First-principles data

1. LiMnFe2O4 (P-1): r2SCAN+U theoretical density 4.94 g/cm^3, energy above the convex hull of competing phases 36 meV per atom
2. FeV3O9 (P6/mcc): r2SCAN+U theoretical density 2.65 g/cm^3, energy above the convex hull of competing phases 6 meV per atom
3. ScOs3B4 (Cmcm): DFT (r2SCAN) theoretical density 12.82 g/cm^3, cohesive energy of the solid 7.14 eV per atom, electronic DOS g(EF) 0.20 per eV per atom
4. La2NiRuO6 (R-3): r2SCAN+U theoretical density 7.25 g/cm^3, energy above the convex hull of competing phases 9 meV per atom
5. bcc Nb: DFT (r2SCAN) theoretical density 8.57 g/cm^3, energy above the convex hull of competing phases 0 meV per atom, cohesive energy of the solid 6.43 eV per atom, electronic DOS g(EF) 1.42 per eV per atom; vs measured: density = 8.58 g/cm³ (bcc, 293 K, X-ray diffraction), cohesive energy = 7.57 eV per atom
6. BaCo4SnO7 (I-4): PBE+U theoretical density 5.80 g/cm^3
7. GdMoB3 (P21/m): DFT-PBE theoretical density 8.12 g/cm^3, energy above the convex hull of competing phases -26 meV per atom, cohesive energy of the solid 6.33 eV per atom, electronic DOS g(EF) 0.30 per eV per atom
8. VNiB (Cmcm): DFT-PBE theoretical density 6.88 g/cm^3, energy above the convex hull of competing phases 30 meV per atom, cohesive energy of the solid 6.03 eV per atom, electronic DOS g(EF) 0.67 per eV per atom
9. Ag5CuPt2O8 (C2/m): r2SCANh theoretical density 8.69 g/cm^3
10. ScMnZn (P4122): DFT (r2SCAN) theoretical density 5.41 g/cm^3, energy above the convex hull of competing phases -14 meV per atom, cohesive energy of the solid 3.20 eV per atom, electronic DOS g(EF) 0.73 per eV per atom
11. KCdCl3 (Pnma): r2SCAN+rVV10 theoretical density 3.42 g/cm^3, energy above the convex hull of competing phases -29 meV per atom, cohesive energy of the solid 3.06 eV per atom; vs measured: density = 3.33 g/cm³ (E24)
12. PbCuFeS3 (Cc): DFT (r2SCAN) theoretical density 5.29 g/cm^3, energy above the convex hull of competing phases 80 meV per atom, cohesive energy of the solid 3.88 eV per atom
13. Na3AuS2 (R-3c): DFT (r2SCAN) theoretical density 3.95 g/cm^3, energy above the convex hull of competing phases -26 meV per atom, cohesive energy of the solid 3.16 eV per atom
14. ZnPt(CN)6 (Fm-3m): r2SCAN+rVV10 theoretical density 2.36 g/cm^3, energy above the convex hull of competing phases 431 meV per atom, cohesive energy of the solid 5.60 eV per atom
15. ordered Rb0.5Na0.5FeO2 (P21): DFT (r2SCAN) theoretical density 3.83 g/cm^3, energy above the convex hull of competing phases 50 meV per atom, cohesive energy of the solid 4.56 eV per atom
16. Er7P2Se6 (Fm-3m): DFT (r2SCAN) theoretical density 7.90 g/cm^3, energy above the convex hull of competing phases 2 meV per atom, electronic DOS g(EF) 0.30 per eV per atom